{"formula": "CdZn3Te4", "sg": "No. 215", "xc": "r2SCAN meta-GGA", "compression modulus [GPa]": 47}
{"formula": "columbite CaNb2O6", "xc": "GGA-PBEsol", "compression modulus [GPa]": 101}
{"formula": "tetragonal Ta5Si3", "xc": "r2SCAN+rVV10", "compression modulus [GPa]": 229}
{"formula": "InNbO4", "sg": "No. 12", "xc": "r2SCAN meta-GGA", "compression modulus [GPa]": 165, "expt.": "InNbO4 (wolframite, P2/c): bulk modulus 179 GPa"}
{"formula": "MgGeAs2", "sg": "No. 122", "xc": "r2SCAN meta-GGA", "compression modulus [GPa]": 60}
{"formula": "MnTiO4", "sg": "P21/c", "xc": "r2SCAN+U", "compression modulus [GPa]": 235}
{"formula": "Bi4Se3S3", "sg": "No. 160", "xc": "r2SCAN+rVV10", "compression modulus [GPa]": 35}
{"formula": "BaCuScTe3", "sg": "No. 63", "xc": "r2SCAN meta-GGA", "compression modulus [GPa]": 42}
{"formula": "Ba5YO6", "sg": "No. 12", "xc": "r2SCAN+rVV10", "compression modulus [GPa]": 86}
{"formula": "LaSeF", "sg": "No. 194", "xc": "r2SCAN meta-GGA", "compression modulus [GPa]": 85}
{"formula": "Sc2TaOs3", "sg": "No. 65", "xc": "r2SCAN meta-GGA", "compression modulus [GPa]": 217}
{"formula": "Ba3Te2O9", "sg": "P63/mmc", "xc": "r2SCAN meta-GGA", "compression modulus [GPa]": 76}
{"formula": "LuP3O9", "sg": "No. 9", "xc": "r2SCAN meta-GGA", "compression modulus [GPa]": 39}
{"formula": "Au2O(SeO3)2", "sg": "No. 32", "xc": "r2SCAN+rVV10", "compression modulus [GPa]": 43}
{"formula": "CsInTe2", "sg": "No. 140", "xc": "r2SCAN meta-GGA", "compression modulus [GPa]": 16}
{"formula": "Sc2Zn3", "sg": "No. 139", "xc": "r2SCAN meta-GGA", "compression modulus [GPa]": 81}
{"formula": "GaAlSb2", "sg": "No. 160", "xc": "r2SCAN meta-GGA", "compression modulus [GPa]": 55}
{"formula": "Pd4Cu", "sg": "No. 139", "xc": "r2SCAN meta-GGA", "compression modulus [GPa]": 180}
{"formula": "Cr2SnTeO8", "sg": "No. 65", "xc": "r2SCAN+U", "compression modulus [GPa]": 215}
{"formula": "Mn2TiO6", "sg": "No. 162", "xc": "r2SCAN meta-GGA", "compression modulus [GPa]": 247}
{"formula": "Cu2Cd3(AsO4)4", "sg": "No. 1", "xc": "r2SCAN+U", "compression modulus [GPa]": 46}
{"formula": "Sr2BiO4", "sg": "No. 55", "xc": "r2SCAN meta-GGA", "compression modulus [GPa]": 99}
{"formula": "In3Ga5O12", "sg": "No. 230", "xc": "r2SCAN meta-GGA", "compression modulus [GPa]": 169}
{"formula": "Sr3Pt3Si", "sg": "Pmmn", "xc": "r2SCAN meta-GGA", "compression modulus [GPa]": 45}